Computed values

Formula & Case & Functional & Remark & Initial-state O 1s binding-energy shift (relative to its element's mean in the defect-free film) [eV] & Initial-state O 1s binding-energy shift (relative to the same atom without the defect) [eV] \\
\hline
amorphous InGaZnO4 of low density (5.53 g/cm³) & O atom (neighbours Ga at 1.87 Å (which has 4 O), Zn at 1.89 Å (4 O), In at 2.06 Å (5 O); 3.23 Å from the defect) at an O vacancy (charge 0; the missing O was bonded to 1 Ga and 3 Zn; nearest metals Zn at 1.7 Å, Ga at 1.8 Å, Zn at 2.2 Å, Zn at 3.3 Å and Zn at 3.5 Å) & r²SCAN & not checked against measurements; a learned potential made the glass; with the core hole its sign may differ & -0.45 & -0.77 \\